Calculated properties

Ti3NiZn2 [P4mm] by r²SCAN => electrons outside the atoms per formula unit 0.26
HfZrPdAu [P4mm] by r²SCAN => electrons outside the atoms per formula unit 0.11
HfTi5 [P-62m] by r²SCAN => electrons outside the atoms per formula unit 0.31
CaMg14Cu [Amm2] by r²SCAN => electrons outside the atoms per formula unit 0.33
MgZrTi [Cmcm] by r²SCAN => electrons outside the atoms per formula unit 0.12
Zr4C2As [Cmcm] by r²SCAN => electrons outside the atoms per formula unit 0.02
Sc3AlO [P63/mmc] by r²SCAN => electrons outside the atoms per formula unit 0.10
Sc9Sn3N2 [P-3m1] by r²SCAN => electrons outside the atoms per formula unit 0.12
Y10Ge3Sb3 [P-62m] by r²SCAN => electrons outside the atoms per formula unit 0.46
Zr2Ru [I4/mmm] by r²SCAN => electrons outside the atoms per formula unit 0.11
Hf5ZrRu4 [P4/mmm] by r²SCAN => electrons outside the atoms per formula unit 0.06
Th6Mn23-type Yb6Fe23 by r²SCAN => electrons outside the atoms per formula unit 0.03
BaCaLa2Co [P4/mmm] by r²SCAN => electrons outside the atoms per formula unit 0.12
Y8PdS3 [P63mc] by r2SCAN+rVV10 => electrons outside the atoms per formula unit 0.17
Mg3HfZr3 [P63/m] by r²SCAN => electrons outside the atoms per formula unit 0.02